With ωB97M-V//ωB97X-D3(BJ), we obtain for gaseous FeF(CO)3 (name: tricarbonylfluoroiron) (remark: a ground state's spin is unsure; spin-contaminated) an E(anion, optimized) − E(anion, neutral geometry) of -0.57 eV.
With ωB97M-V//ωB97X-D3(BJ), we obtain for gaseous GeCl(NMe2)2 (name: chlorobis(dimethylamido)germanium) an E(anion, optimized) − E(anion, neutral geometry) of -0.78 eV.
With ωB97M-V//ωB97X-D3(BJ), we obtain for gaseous TiFCl (name: chlorofluorotitanium) (remark: a ground state's spin is unsure) an E(anion, optimized) − E(anion, neutral geometry) of -0.10 eV.
With ωB97M-V//ωB97X-D3(BJ), we obtain for gaseous Zr(NMe2)(OH)2 (name: (dimethylamido)dihydroxozirconium) (remark: more diffuse functions might bind the anion more) an E(anion, optimized) − E(anion, neutral geometry) of -0.06 eV.
With ωB97M-V//ωB97X-D3(BJ), we obtain for gaseous MnBr(CO) (name: bromo(carbonyl)manganese) (remark: spin-contaminated; the ion may have a lower form) an E(anion, optimized) − E(anion, neutral geometry) of 0.08 eV.
With ωB97M-V//ωB97X-D3(BJ), we obtain for gaseous Sc(OMe) (name: methoxoscandium) an E(anion, optimized) − E(anion, neutral geometry) of -0.17 eV.
With ωB97M-V//ωB97X-D3(BJ), we obtain for gaseous TiOI (name: iodooxotitanium) (remark: not a one-electron transition, so may not be a spectrum's first strong band) an E(anion, optimized) − E(anion, neutral geometry) of -0.14 eV.
Calculations on gaseous La(SH) (name: (sulfanyl)lanthanum) with ωB97M-V//ωB97X-D3(BJ) (remark: spin-contaminated) yield an E(anion, optimized) − E(anion, neutral geometry) of -0.05 eV.